We ran DFT (r2SCAN) on SrMnCuGe2 in I-4m2 and found that its nearest neighbours (Cu–Ge) is 2.52 Å, its nearest neighbours (Mn–Ge) is 2.52 Å and its nearest neighbours (Sr–Ge) is 3.30 Å.

We ran DFT (r2SCAN) on LaIrSb in P-62m and found that its nearest neighbours (Ir–Sb) is 2.83 Å and its nearest neighbours (La–Ir) is 3.07 Å.